Calculated properties

crystal & symmetry & case & functional & remark & result \\
\hline
Pb2AgCuS2F2 & P-4m2 & - & optB88-vdW & - & hole effective mass (harmonic mean over directions) 0.872 m0 \\
CaB$_2$Se$_4$ & Cccm & - & MS-PBEl & doubtful & hole effective mass (harmonic mean over directions) 0.568 m0 \\
GaAlO$_3$ & C2/c & (001) biaxial strain, ε = +0.8% & DFT (r2SCAN) & - & hole effective mass (harmonic mean over directions) 2.040 m0; strain-induced change in total energy 1.198 meV/atom; average of the two in-plane principal stresses (tension taken as positive) 2.718 GPa \\
Cs3RbSe2 & I-42d & - & DFT (r2SCAN) & doubtful & hole effective mass (harmonic mean over directions) 2.629 m0 \\